Q: What does RPBE give for AlRhRu (space group P3m1, No. 156)?
A: The electronic density of states near the Fermi level (within about 0.2 eV) is 0.688 states/eV per atom and the Fermi-surface average of vF is 3.828 10⁵ m/s.

Q: What does DFT-PBEsol give for hcp Cu (+2.25% equibiaxial strain in (10-10), other strain components zero)?
A: The electronic density of states near the Fermi level (within about 0.2 eV) is 0.333 states/eV per atom, the Fermi-surface average of vF is 9.625 10⁵ m/s, the strain energy Es is 11.43 meV atom⁻¹ and the mean in-plane normal stress in the tension-positive convention is 7.178 GPa.

Q: What does PBE+D3(BJ) give for GaLaSe3 (space group Imma, No. 74) (remark: doubtful)?
A: The electronic density of states near the Fermi level (within about 0.2 eV) is 0.108 states/eV per atom.

Q: What does WC give for YPb2Ge2 (space group P-3m1)?
A: The electronic density of states near the Fermi level (within about 0.2 eV) is 0.348 states/eV per atom.